Computed values

Nb2SeC (#44)
functional: r²SCAN
remark: doubtful: it includes the strain energy of another functional's geometry
energy of formation: -0.51 eV/atom

WMoSe4 (P-6m2), +0.75% biaxial strain in the (0001) plane
functional: PBE+D3(BJ)
lattice constant a: 3.304 Å
lattice constant c: 12.72 Å
density: 8.225 g/cm³
mean distance to the nearest neighbour: 2.537 Å
shortest distance from Se to its first shell of neighbours: 2.533 Å
longest distance from Se to its first shell of neighbours: 2.540 Å

alpha-Sr3P2O8 (#166), +1.6% biaxial strain in the (0001) plane, other dimensions held
functional: DFT-LDA
lowest optical phonon at the zone centre (negative if imaginary): 45.32 cm⁻¹
mean electronic relative permittivity: 3.201
long-wavelength refractive index (mean over directions): 1.789
birefringence (extraordinary less ordinary index): 0.011

ordered Si0.5Ge0.5 (#194)
functional: GGA-PBE
volume: 18.5 Å³/atom

Ag9InSbBi (#156)
functional: PET-OMAD-S (machine-learned potential)
bulk modulus: 92 GPa

AuCoSe4 (#14), +2% biaxial strain in the (001) plane, other dimensions held
functional: GGA-PBE
density of states within about 0.4 eV of the Fermi level: 0.557 states/eV per atom
energy relative to the unstrained cell: 7.998 meV/atom
mean in-plane stress, positive in tension: 3.128 GPa

CuKH2O2 (#6)
functional: GGA-PBEsol
energy of formation: -0.93 eV/atom

Pb6SSe2Te3 (#12), +1.2% biaxial strain in the (001) plane
functional: DFT-LDA
remark: doubtful
hole mass (harmonic mean over directions): 0.098 m_e